With r2SCAN shifted to the HSE06 gap, we obtain for spinel-type HgAl₂Se₄ a refractive index at long wavelengths of 2.85, an electronic permittivity of 8.11, a refractive index at 589 nm of 3.13, an onset of direct absorption at 1 per μm of 1.43 eV, a calculated onset above band gap of 0.06 eV and an onset of direct absorption at 10 per μm of 2.50 eV.
Calculations on V2O3(SeO4)2 in C2/c with DFT-r2SCAN yield a mean Bader basin volume (V) of 6.7 Å³, a mean Bader basin volume (Se) of 8.2 Å³ and a mean Bader basin volume (O) of 14.8 Å³.
Calculations on Hf₃Mn₂In₃ intermetallic in P6̄2m with DFT-r2SCAN yield an interband ε2 (0.5 eV) of 51, an interband ε2 (0.75 eV) of 45, an interband ε2 (1 eV) of 39, an interband ε2 (1.25 eV) of 30, an interband ε2 (1.5 eV) of 31 and an interband ε2 (2 eV) of 18.
With DFT-r2SCAN, we obtain for the calcium platinum germanide Ca₂Pt₁₂Ge₇ in P3̄ a states at Fermi level with spin-orbit coupling of 0.37 per eV per atom.
Calculations on Fe4PtAl5 in P4/mmm with DFT-r2SCAN yield a mean Bader charge (Fe) of -1.59 e, a mean Bader charge (Pt) of -2.16 e and a mean Bader charge (Al) of 1.71 e.
With r2SCAN+SOC, we obtain for TaO(AsO₄) in P4/n a valence spin splitting of 0.00 meV, a valence spin splitting coefficient α of 0.00 eV Å, a conduction spin splitting of 0.00 meV and a conduction spin splitting coefficient α of 0.00 eV Å.
Calculations on K₂MgZrMo₄O₁₆ in C2/m with DFT-r2SCAN yield an electron effective mass of 1.80 electron masses.
With r2SCAN+rVV10 shifted to the HSE06 gap, we obtain for KH₂Br in Pmmn an onset of direct absorption at 1 per μm of 6.17 eV, a calculated onset above band gap of 0.04 eV, an onset of direct absorption at 10 per μm of 6.56 eV, a direct absorption at 589 nm of 0.00 per μm and an efficiency of an ideal solar cell 0.5 μm thick by direct absorption of 0.0 %.
With r2SCAN+U, we obtain for MnSbO₄ in Cm a nearest neighbours (Mn–O) of 1.91 Å and a nearest neighbours (Sb–O) of 1.94 Å.
Calculations on Sr2RhCu in R3m with r2SCAN+rVV10 yield a wavelength (dip in reflectance) of 700 nm and a reflectance (dip in reflectance) of 44 %.
Calculations on Rb2HgCdBr6 in C2/m with r2SCAN+rVV10 yield a mean Bader basin volume (Rb) of 30.1 Å³, a mean Bader basin volume (Hg) of 21.1 Å³, a mean Bader basin volume (Cd) of 16.9 Å³ and a mean Bader basin volume (Br) of 37.8 Å³.
With DFT-r2SCAN, we obtain for BaB4O7 in Pmn21 an electron effective mass of 2.00 electron masses.
With DFT-r2SCAN, we obtain for Ta₂PtCu intermetallic in Pmm2 a plasma frequency of 3.34 eV, a rms Fermi velocity of 3.29 ×10⁵ m/s, a resistivity times mean free path of 16.0 ×10⁻¹⁶ Ω m², a lowest plasma frequency of 2.51 eV, a highest plasma frequency of 3.88 eV and a resistivity times mean free path along best axis of 12.2 ×10⁻¹⁶ Ω m².
With r2SCAN+rVV10, we obtain for C₃₀H₁₈N₄O₆ in P1 a distance to the next valence band of 0.14 eV.
With DFT-r2SCAN, we obtain for TaNiB3 in Cmcm a nearest neighbours (B–B) of 1.77 Å, a nearest neighbours (Ni–B) of 2.06 Å and a nearest neighbours (Ta–B) of 2.39 Å.
With r2SCAN+rVV10, we obtain for BaSn₂Bi intermetallic in Cmcm (remark: metallic, and in good metals electrons carry most of the heat) a bulk over shear modulus of 2.79, a longitudinal sound speed of 2.69 km/s, a transverse sound speed of 1.33 km/s, a mean sound speed of 1.49 km/s, a Debye temperature of 136 K and a minimum lattice thermal conductivity of 0.28 W/(m K).